First-principles data

We ran rev-vdW-DF2//r2SCAN+rVV10 on initially bare Rh(111), after adsorbing 4.0 O per nm² (0.75 nm² cell) (remark: r2SCAN+rVV10 missed its lab check on level shifts; r2SCAN+rVV10's magnetism here may be an artefact) and found that its Φ is 5.86 eV and its change in surface work function compared with the surface before modification is 0.42 eV. We ran DFT-r2SCAN on a freestanding 1.17-nm-thick (110)-oriented thin film of Nb (Im$\bar{3}$m, no. 229) (5 atomic layers thick, top surface covered by an ordered hydrogen overlayer at 6.4 atoms nm⁻²) (remark: this method missed its lab check on elements' work functions) and found that its WF (avg. of top and bottom faces) is 4.50 eV. We ran RPBE on rescaled PBEsol geometries on a freestanding NW (wire axis ∥ [111], D = 0.83 nm) of Co (Fm$\bar{3}$m, no. 225) (periodic cell containing 31 atoms) (remark: this method missed its lab check on elements' work functions) and found that its work function Φ is 3.99 eV. When a free-standing 3.92 nm thick (0001) film of Ta2N (P-3m1) (24 atomic layers, both faces Ta-terminated and cut 1.26 Å above the next N layer) is calculated with RPBE on rescaled r2SCAN geometries (remark: this method missed its lab check on elements' work functions), the work function Φ is 4.74 eV. When a free-standing 0.58 nm diameter [001] nanowire of Ru2Si (Pnma) (15 atoms per repeat, as Ru10Si5) is calculated with PBEsol on rescaled r2SCAN geometries (remark: this method missed its lab check on elements' work functions; partly reconstructed from the ideal cut), the work function Φ is 4.63 eV. When CoSi$_{2}$(111) (Si/Co/Si trilayer termination) + 0.9 N/nm² (adsorbed on the bare surface) (A = 1.10 nm² per surface cell) is calculated with r2SCAN+rVV10 (remark: a rebuilt layer, which a real surface needn't reach; r2SCAN+rVV10's magnetism here may be an artefact), the Φ is 5.04 eV and the change in surface work function compared with the surface before modification is -0.29 eV. When initially clean Ru(10$\bar{1}$0) after adsorption of 17.4 N atoms per nm² (A = 0.92 nm² per surface cell) is calculated with rev-vdW-DF2//r2SCAN+rVV10 (remark: a rebuilt layer, which a real surface needn't reach; r2SCAN+rVV10 missed its lab check on level shifts; r2SCAN+rVV10's magnetism here may be an artefact), the Φ is 5.54 eV and the change in surface work function compared with the surface before modification is 0.52 eV. When a freestanding 1.32-nm-thick (100)-oriented thin film of tantalum nitride TaN (Fm$\bar{3}$m, no. 225) (6-atomic-layer-thick film) is calculated with RPBE on rescaled r2SCAN geometries (remark: this method missed its lab check on elements' work functions), the work function Φ is 2.97 eV. When a freestanding NW (wire axis ∥ [2$\bar{1}$$\bar{1}$0], D = 0.76 nm) of Pt-Al compound Pt$_{2}$Al$_{3}$ (P$\bar{3}$m1, no. 164) (12 atoms/cell, cell formula Al$_{7}$Pt$_{5}$) is calculated with PBEsol on rescaled r2SCAN geometries (remark: this method missed its lab check on elements' work functions), the work function Φ is 4.41 eV. When a freestanding 0.57-nm-thick (001)-oriented thin film of tantalum phosphide TaP (I4$_{1}$md, no. 109) (asymmetric slab of 4 atomic layers, ordered F adlayer (9 atoms/nm²) on the Ta-terminated top surface) is calculated with RPBE on rescaled r2SCAN geometries (remark: this method missed its lab check on elements' work functions), the WF (avg. of top and bottom faces) is 5.27 eV. We ran r2SCAN+rVV10 on initially clean Ag(111) after adsorption of 6.9 N atoms per nm² (A = 0.86 nm² per surface cell) (remark: a rebuilt layer, which a real surface needn't reach; this method missed its lab check on level shifts) and found that its Φ is 6.03 eV and its change in surface work function compared with the surface before modification is 1.53 eV. When a freestanding NW (wire axis ∥ [2$\bar{1}$$\bar{1}$0], D = 1.16 nm) of Ti (P6$_{3}$/mmc, no. 194) (periodic cell containing 18 atoms) is calculated with DFT-r2SCAN (remark: this method missed its lab check on elements' work functions; partly reconstructed from the ideal cut; magnetic here, unlike the bulk, perhaps spuriously), the work function Φ is 3.76 eV. When CH$_{3}$ on Ir(100) (lateral cell area: 1.19 nm²) is calculated with rev-vdW-DF2, the Φ at 6.7 adsorbates per nm² is 4.90 eV, the layer-averaged Bader charge of the adsorbates at a surface density of 6.7 nm⁻² is -0.14 e, the Φ at 8.4 adsorbates per nm² is 4.79 eV, the layer-averaged Bader charge of the adsorbates at a surface density of 8.4 nm⁻² is -0.14 e, the Φ at 10.1 adsorbates per nm² is 4.49 eV and the layer-averaged Bader charge of the adsorbates at a surface density of 10.1 nm⁻² is -0.16 e. When a freestanding 1.76-nm-thick (101)-oriented thin film of tantalum silicide Ta$_{2}$Si (I4/mcm, no. 140) (atomic layers: 27, termination: Ta on Si (both surfaces), as-cut outer layer spacing: 0.34 Å) is calculated with PBEsol on rescaled r2SCAN geometries (remark: this method missed its lab check on elements' work functions), the work function Φ is 4.09 eV. We ran rev-vdW-DF2 on an adlayer of atomic Al on Al/Cu-terminated η2-CuAl(001) (axes b < c < a) (1.23 nm² cell) and found that its Φ at 0.8 adsorbates per nm² is 4.27 eV, its layer-averaged Bader charge of the adsorbates at a surface density of 0.8 nm⁻² is 0.25 e, its Φ at 2.4 adsorbates per nm² is 4.23 eV, its layer-averaged Bader charge of the adsorbates at a surface density of 2.4 nm⁻² is 0.18 e, its Φ at 4.1 adsorbates per nm² is 4.25 eV and its layer-averaged Bader charge of the adsorbates at a surface density of 4.1 nm⁻² is 0.19 e. We ran DFT-r2SCAN on a free-standing 0.66 nm thick (001) film of Al3Hf (I4/mmm) (D022 structure, 3 atomic layers, both faces Al-terminated) (remark: this method missed its lab check on elements' work functions) and found that its work function Φ is 4.31 eV.